r2SCAN+D3(BJ) run on C26H16O2 (space group P2/c) finished: density = 1.461 g/cm3, mean distance to the closest neighbouring atom = 1.165 angstrom, lattice parameter along the a axis = 19.21 angstrom, b = 6.026 angstrom, c = 7.130 angstrom, conventional-cell β = 96.85 degrees
r2SCAN+rVV10 run on Si3N (space group Cmmm) finished: density = 1.235 g/cm3, mean distance to the closest neighbouring atom = 1.955 angstrom, lattice parameter along the a axis = 6.718 angstrom, b = 11.62 angstrom, c = 6.772 angstrom, ⟨dNN⟩ (Si site, 3-fold coordination) = 2.238 angstrom